DFT results

At the r²SCAN with HSE06 band edges level, N replacing O (N_{O}) in huntite-type neodymium gallium borate (9e site (0.59, 0, 0.5)) (remark: further charges may be stable) shows an unpaired electron count at charge 0 of 1 and an unpaired electron count at charge -1 of 0.00.

According to r²SCAN, the (0001) surface of trigonal Co2AlSi2 (P-3m1, no. 164) (outermost layer Si, subsurface Co) has a specific surface energy of 1.78 J/m².

According to r²SCAN+U+rVV10, the (10-11) surface of K3Mo2Br9 (P63/m) (ending in Br over K) has a Br surface-atom displacement along the outward normal, referenced to the slab center of -0.10 Å.

According to r²SCAN, the (111) surface of B2 ScAg (Pm-3m) (ending in half a plane of Ag over Sc) has a workfunction of 3.21 eV.

According to r²SCAN with HSE06 band edges, Na replacing Ca (Na_{Ca}) in beta-calcium nitride has an unpaired electron count at charge +2 of 1, an unpaired electron count at charge +1 of 0.00, an unpaired electron count at charge 0 of 1 and an unpaired electron count at charge -1 of 0.00.

According to r²SCAN, a neutral Sr vacancy in SrAl4O7 (C2/c) (Sr-rich) has a formation energy of the unrelaxed defect of 11.66 eV.

According to r²SCAN+rVV10 with HSE06 band edges, antisite Sn on the Sr sublattice (Sn_{Sr}) in orthorhombic Sr2SnS4 (Ama2, no. 40) (4b site (0.25, 0.19, 0.46)) (remark: further charges may be stable) has an E_ZPL (electron capture, initial charge +1) of 2.71 eV, a relaxation energy for electron capture in charge state +1 of 0.69 eV, a mean energy of the phonons coupled to electron capture by a center of charge +1 of 26 meV, a lower limit of the Huang-Rhys parameter for electron capture at q = +1 of 26.3, a classical energy barrier to non-radiative electron capture by the defect in charge state +1 of 1.46 eV and a peak emission energy E_em for electron capture at charge +1 (if radiative) of 2.01 eV.

At the r²SCAN+rVV10 with HSE06 band edges level, Ho on Cd's site in Cu2CdSnTe4 (I-42m) (remark: 4f levels left out) shows a (0/+1) charge transition level above the VBM of 0.69 eV and a donor ionization energy (0/+1) of 0.02 eV.

At the r²SCAN+U level, the (10-10) surface of SrCaVF6 (P-31c) (ending in Ca (out of CaVF2) over 2 F, VF2 (out of CaVF2) and 2 F, from the bulk band edges) shows an ionization potential of 2.62 eV.

According to r²SCAN, the (001) surface of orthorhombic LaTmO3 (Pnma, no. 62) (outermost layer 2 O, subsurface O) (remark: 4f levels left out) has an E_SS − E_V (filled surface states) of 0.26 eV, an unoccupied surface-state depth (E_c − E_ss) of 0.96 eV and a directionally averaged tensile surface stress of 2.0 N/m.

At the r²SCAN+rVV10 with HSE06 band edges level, Li replacing Sr (Li_{Sr}) in orthorhombic SrAu2SnSe4 (I222, no. 23) (in the growth environment that most promotes this defect) shows a formation energy for E_F in the middle of the band gap of -0.03 eV.

According to r²SCAN, the (100) surface of tetragonal germanium (Ge) (P4_32_12, no. 96) (outermost layer Ge, subsurface Ge, Ge and Ge, from the bulk band edges) has an electron affinity χ of 4.15 eV. In experiments on Ge (Fd-3m), the electron affinity is 4.13 eV (300 K).

According to r²SCAN+rVV10, the (110) surface of tetragonal AgHg2InTe4 (I-42m, no. 121) (outermost layer half a layer of Hg2Te2, subsurface AgInTe2) has a specific surface energy of 0.39 J/m².

According to HSE06, the (010) surface of NaIO2F2 (Cmcm) (ending in 2 O over IF2, from the bulk band edges) has an electron affinity χ of 3.05 eV.

At the r²SCAN+U level, a random alloy of YVxAl1−xO3 (x = 0.25) (Pnma, no. 62) shows a V/N of 10.5 A^3/atom.

According to HSE06, the (100) surface of fluoro-tremolite Ca2Mg5Si8O22F2 (outermost layer 2 O, subsurface 5 O, 4 Si and 4 O, from the bulk band edges) has an ionization potential of 10.35 eV.